Simulation summary

| Compound | Symmetry | Case | Method | Remark | Result | experimental value |
|---|---|---|---|---|---|---|
| Ag5Pb2O6 | P-31m | As substituting for Pb, 25% As | DFT (r2SCAN) | - | lattice constant a 5.975 angstrom; c-axis length 6.214 angstrom; doped-site bond distance d_avg, averaged over the 6 nearest neighbours 1.868 angstrom; change in cell volume per atom -3.354 % | - |
| ZrRhCuSi2 | I-4m2 | - | DFT (r2SCAN) | - | average volume per atom 14.7 Å3/atom | - |
| La3GaO6 | Cmc21 | S substituting for O (site 1 of 4), 1 in 24 | hybrid DFT (HSE06) | - | computed maximum bandgap in the neighbourhood of the Fermi energy 5.139 eV; computed energy gap between occupied and unoccupied states 5.139 eV | - |
| Nb3In | Pm-3n | Cu-for-Nb substitution (Cu_Nb), site fraction 1/24 | HISS | - | N(E) within ~0.4 eV of E_F 0.709 states/eV per atom | - |
| Ti2Ga3 | P4/m | - | DFT-LDA | - | N(E) within ~0.2 eV of E_F 0.548 states/eV per atom | - |
| Ba2AuP | Fm-3m | (110) surface plane, 8.3 Å thick layer | hybrid DFT (HSE06) | - | computed electronic band gap 0.67 eV | - |
| LuFeNO | P4/mmm | (110) surface plane, 4.6 Å thick layer | TM | - | N(E) within ~0.2 eV of E_F 0.374 states/eV per atom; DOS spin polarization near E_F -75.15 %; maximum local spin moment 3.431 μB | - |
| SnSSe | P63mc | neutral Se interstitial, 24-atom cell, from the pure elements | r²SCAN+rVV10 | doubtful: it includes the strain energy of another functional's geometry | E_f 1.97 eV | - |
| SrMn2F6 | C2/m | Cr-for-Mn substitution (Cr_Mn), site fraction 1/8 | DFT (r2SCAN) | not the ground state | lattice constant a 10.77 angstrom; lattice constant b 4.106 angstrom; c-axis length 7.457 angstrom; doped-site bond distance d_avg, averaged over the 6 nearest neighbours 2.114 angstrom; change in cell volume per atom 0.084 % | - |
| In2B5N7 | Cm | Si-for-B substitution (Si_B) (site 4 of 5), site fraction 1/15 | TM | doubtful: it includes the strain energy of another functional's geometry | energy of substitution 0.14 eV | - |
| Rb2TiF5 | Immm | - | PBEsol+SOC | - | N(E) within ~0.2 eV of E_F 0.368 states/eV per atom; maximum local spin moment 0.893 μB; maximum on-site orbital magnetic moment (absolute value) 0.022 μB | - |
| 2H-SiC | - | - | SCAN0 | - | computed maximum bandgap in the neighbourhood of the Fermi energy 4.137 eV; computed energy gap between occupied and unoccupied states 4.137 eV | band gap 3.3 eV (2H, indirect) |
| Sr2CaIr | Pnma | Co-for-Ir substitution (Co_Ir), site fraction 1/8 | AM05 | - | N(E) within ~0.4 eV of E_F 0.639 states/eV per atom | - |
| EuRhSi3 | I4mm | (100) surface plane, 8.3 Å thick layer | DFT (PBEsol) | - | total magnetic moment per atom 1.36 μB per atom | - |
| Pd2AgAuZn | Cmcm | - | DFT (r2SCAN) | - | ΔE_f -0.34 eV per atom | - |
| MnFeSi2 | P4/mmm | Zn-for-Fe substitution (Zn_Fe), site fraction 1/8 | hybrid DFT (HSE06) | - | energy of substitution 0.16 eV | - |
| ZnAlNO | Pca21 | (100) surface plane, 5.5 Å thick layer | hybrid DFT (HSE06) | - | surface energy σ 1.35 J/m^2 | - |
| CaAg5F8 | I-4 | Au-for-Ag substitution (Au_Ag) (4-fold site), site fraction 1/10 | WC | - | N(E) within ~0.4 eV of E_F 0.255 states/eV per atom | - |
| Ti3VCo4 | P4/mmm | (110) surface plane, 10.4 Å thick layer | DFT (r2SCAN) | doubtful | N(E) within ~0.2 eV of E_F 0.624 states/eV per atom; DOS spin polarization near E_F 29.84 %; maximum local spin moment 1.714 μB | - |
| HfPt4S4Se6 | C2/m | nanosheet, layer number N = 1 | r²SCAN+D3(BJ) | - | ΔE_f -0.63 eV per atom | - |
| HfTiBr5I | Cm | - | rVV10 | doubtful: the cell and its end members may not have kept one structure | ΔE_mix vs. Amm2 Ti2Br5I and Amm2 Hf2Br5I -29.13 meV/atom | - |
| Ba2PI | R-3m | (11-20) surface plane, 11.7 Å thick layer | DFT (r2SCAN) | - | ionisation energy 3.11 eV | - |
| Ag4Sn | I4/m | (101) surface plane, 10.6 Å thick layer | DFT-LDA | doubtful: it includes the strain energy of another functional's geometry | surface energy σ 1.07 J/m^2 | - |
| In2B2PAs3 | P-4m2 | - | HSEsol | - | computed electronic band gap 0.54 eV | - |